Calculated properties

LiAu in #166 was studied in GGA-PBEsol, where its volume equals 15 Å³ per atom.
WZrS₄ in #187 (ε_biax = -1.5% in the (0001) plane) was studied in PBE+D3(BJ), where its lattice constant a equals 3.284 Å, its lattice constant c equals 12.12 Å, its density equals 5.917 g/cm³, its mean distance to the nearest neighbour equals 2.474 Å, its shortest distance from Zr to its first shell of neighbours equals 2.512 Å and its longest distance from Zr to its first shell of neighbours equals 2.512 Å.
GeSb₂Se₄ in #119 was studied in GGA-PBE, where its formation energy equals -0.2 eV per atom.
Within r²SCAN, Ba₂TiNbO₆ in #123 (at 5 GPa) is found to have a density of states within about 0.2 eV of the Fermi level of 0.193 states/eV per atom.